Simulation summary

* Y3ZnGa3Ge2(10-10) slab (P-62m), thickness t = 6.1 Å: LDA (remark: doubtful: it includes the strain energy of another functional's geometry) E_surf 1.27 J m-2
* MgScGa (Pnma), (001) surface, 16.6 Å film: BEEF-vdW (remark: doubtful: it includes the strain energy of another functional's geometry) E_surf 1.23 J m-2
* TaPt2S2Se4 (Cm), neutral Vac_Pt defect (next to 1 S and 5 Se), supercell size: 27 atoms, reference: pure elements: HSE06+D3(BJ) (remark: doubtful: it includes the strain energy of another functional's geometry) formation energy 1.98 eV
* Na2GaI3 (C2/m), Se_I defect (site 1 of 2), 1 of 15 replaced: r2SCAN total spin moment ms of the cell 1 Bohr magnetons, maximum site-projected spin moment 0.164 Bohr magnetons